[HSE06 on r²SCAN geometries] reduced-density amorphous InGaZnO4 (ρ = 5.24 g cm⁻³), Zn atom (bonded to 4 O at 1.93 to 2.04 Å), defect-free, quenched sample 2 (remark: such values missed their lab check; a learned potential made the glass): quadrupole coupling C_Q of ⁶⁷Zn = 17.2 MHz